When the (010) facet of ordered Sr₀.₅Ca₀.₅TiO₃ (Pmc2₁) (top layer 2 O, then O, from the bulk band edges) is calculated with DFT (r2SCAN), the electron affinity is 3.58 eV. We ran r²SCAN+U on the (10-11) surface of Rb2Nb6VCl18 (R-3) (ending in Cl over V, from the bulk band edges) and found that its ionization potential is 5.51 eV.